Relaxed structures from a DFT study of the aqueous cleavage of the Si-C bond of SiF3-CH2Si(OH)3 (a cluster model of SiC or SiCO) by acid hydrolysis with H3O⁺; 3 further explicit waters

They can include metastable forms and fragments. Learned potentials proposed many of the starting structures.

The reactants' complex (1 C, 3 F, 14 H, 7 O and 2 Si atoms, charge +1, singlet), relaxed in B3LYP-D4 in a continuum of water:
27
pbc="F F F"
O 0.085 -1.24 0.876
Si -1.361 -1.029 0.148
O -2.321 -2.354 0.177
O -1.013 -0.593 -1.411
C -2.293 0.29 1.069
Si -1.999 2.032 0.654
F -2.413 2.403 -0.842
F -0.474 2.488 0.8
F -2.824 3.036 1.582
O 2.761 0.428 -0.493
O 1.764 0.749 1.844
O 2.244 -2.165 -0.524
O 0.954 1.219 -2.094
H 0.827 -1.667 0.378
H -2.018 -3.185 -0.222
H -1.712 -0.632 -2.083
H -3.374 0.115 0.919
H -2.101 0.164 2.15
H 2.421 0.642 0.457
H 2.048 0.804 -1.15
H 2.687 -0.573 -0.566
H 1.061 0.076 1.696
H 1.29 1.594 1.907
H 2.862 -2.77 -0.082
H 2.068 -2.561 -1.394
H 0.63 2.113 -1.9
H 0.2 0.615 -1.894

The products' complex (1 C, 3 F, 14 H, 7 O and 2 Si atoms, charge +1, singlet), relaxed in B3LYP-D4 in a continuum of water:
27
pbc="F F F"
O -0.79 -0.175 -0.794
Si -1.359 -0.331 0.747
O -1.243 1.224 1.258
O -0.226 -1.296 1.492
C -3.045 -1.041 0.903
Si 0.32 3.289 -0.311
F -1.213 3.666 -0.454
F 1.122 4.449 -1.05
F 0.725 3.437 1.216
O 3.047 0.422 -0.245
O 0.557 -2.214 -2.016
O 1.964 -1.826 0.166
O 0.741 1.909 -0.984
H -0.406 -0.945 -1.281
H -1.721 1.527 2.043
H -0.424 -1.741 2.332
H -3.082 -2.051 0.466
H -3.337 -1.114 1.964
H 1.544 -2.07 -0.718
H -3.782 -0.406 0.385
H 2.322 1.031 -0.502
H 0.139 -3.083 -2.134
H 0.954 -1.995 -2.876
H 2.434 -0.903 0.025
H 1.178 -1.662 0.779
H 0.141 1.095 -0.966
H 3.438 0.805 0.557

An intermediate (1 C, 3 F, 14 H, 7 O and 2 Si atoms, charge +1, singlet), relaxed in B3LYP-D4 in a continuum of water:
27
pbc="F F F"
O 0.115 0.838 3.515
Si 0.069 0.395 1.939
O 1.027 1.519 1.184
O -1.483 0.548 1.347
C 0.591 -1.33 1.587
Si 1.264 -1.868 -0.081
F 2.84 -1.372 0.282
F -0.367 -2.375 -0.623
F 1.727 -3.431 -0.21
O 1.165 1.597 -1.43
O 1.349 -0.945 -1.506
O -1.263 1.415 -2.449
O -2.137 -0.523 -0.91
H -0.356 0.311 4.178
H 1.336 2.299 1.675
H -1.968 1.375 1.508
H -0.269 -1.967 1.852
H 1.391 -1.538 2.318
H -1.819 0.162 -1.588
H -1.982 -0.087 0
H 1.098 1.736 -0.432
H 1.377 0.592 -1.514
H 0.628 -1.123 -2.131
H -1.858 2.181 -2.377
H -1.202 1.223 -3.401
H 0.233 1.673 -1.812
H -1.505 -1.306 -0.922
